Simulation summary

Formula  Case  Theory  Remark  Core-level F 1s binding energy (from the vacuum level of the adsorbate-free surface, calibrated to one measured line) [eV]
AlN(0001), with three F for every four top Al atoms  surface F atom (bonded to Al; level with the adsorbate-free surface's top heavy atom; F-Al 1.66 Å; one of 2 alike) beside reacted SiMe3Cl (split into C3H9Si (on F) and Cl (on Al)), coverage 1.00 per nm²  PBEsol ΔSCF on r2SCAN+rVV10 geometries  its lab check passed, but had no case like this; the slab has an unscreened polarization field; the slab's own field lowers the top's lines by roughly 0.55 eV against the substrate's; other products may be lower  690.30
anatase TiO2(001) hydroxylated to 4.7 terminal OH groups/nm²  F atom (bonded to Mo, and to Ti of the surface; F-Mo 2.06 Å, F-surface Ti 2.03 Å) of intact adsorbed MoF6, coverage 0.78 per nm²  HSE06 ΔSCF on r2SCAN+rVV10 geometries  its lab check passed, but had no case like this; the real surface's full reconstruction is left out; at best metastable, as a reacted form is lower  691.05
adsorbate-free wurtzite-type ZnO(10-10)  F atom (in F5Mo; bonded to Mo, and to Zn of the surface; F-Mo 2.01 Å, F-surface Zn 1.94 Å) of reacted MoF6 (split into F5MoO (with O from the slab, on Zn) and F (on Zn)), coverage 0.75 per nm²  HSE06 ΔSCF on r2SCAN+rVV10 geometries  its lab check passed, but had no case like this; other products may be lower  690.88
α-cristobalite SiO2(101) with 4.9 F per nm²  surface F atom (bonded to Si, and to Ta of the adsorbate; 0.5 Å below the adsorbate-free surface's top heavy atom) beside intact adsorbed TaCl5, coverage 0.61 per nm²  r2SCAN ΔSCF on r2SCAN+rVV10 geometries  its lab check passed, but had no case like this  693.79
surface-fluorinated (-111)-oriented monoclinic HfO2 (fluorine areal density 18.3 nm⁻²)  surface F atom (bonded to 2 Hf, and to Zr of the adsorbate; 0.8 Å below the adsorbate-free surface's top heavy atom) beside intact adsorbed ZrCl4, coverage 0.76 per nm²  HSE06 ΔSCF on r2SCAN+rVV10 geometries  its lab check passed, but had no case like this; the surface is metastable, as it has a lower form; partly dissociated, with a bond stretched by over 18%  692.62
Si(100)-(2×1), with one F on each dimer atom  surface F atom (bonded to Si, and to Zr of the adsorbate; 0.3 Å above the adsorbate-free surface's top heavy atom) beside intact adsorbed ZrCp(NMe2)3, coverage 0.85 per nm²  HSE06 ΔSCF on r2SCAN+rVV10 geometries  its lab check passed, but had no case like this; at best metastable, as a reacted form is lower  690.77
clean α-Al2O3(0001)  F atom (bonded to C; one of 2 alike) of intact adsorbed CF2, coverage 0.73 per nm²  HSE06 ΔSCF on r2SCAN+rVV10 geometries  its lab check passed, but had no case like this; at best metastable, as a reacted form is lower; less sure, as electrons probably drifted into a level that the hole pulls down  693.71
pristine β-Si3N4(0001)  F atom (bonded to C; one of 2 alike) of intact adsorbed CHF3, coverage 0.67 per nm²  HSE06 ΔSCF on r2SCAN+rVV10 geometries  its lab check passed, but had no case like this; the surface is metastable, as it has a lower form; at best metastable, as a reacted form is lower; less sure, as electrons probably drifted into a level that the hole pulls down  695.15